| compound | case | functional | remark | O K-edge onset energy (σ = 0.25 Mb) [eV] | O K-edge absorption centroid position in the 528–548 eV window [eV] | 1st peak energy in O K-XANES (of 4 peaks) [eV] | absorption peak position E_peak at the O K edge (peak 2 of 4) [eV] | O K-edge XANES peak position (peak 3 of 4) [eV] | position of the 4th of 4 absorption peaks at the O K edge [eV] |
|---|---|---|---|---|---|---|---|---|---|
| amorphous indium-zinc oxide (2:1 In:Zn) | O atom (neighbours In at 2.04 Å (which has 5 O), In at 2.12 Å (6 O), In at 2.30 Å (6 O), In at 2.42 Å (6 O)), defect-free, quenched sample 2, 1 eV broadening, energy scale calibrated to ZnO's measured peak | r2SCAN with half a core hole | such values missed their lab check; a learned potential made the glass | 531.29 | 538.40 | 533.4 | 536.5 | 538.8 | 546.6 |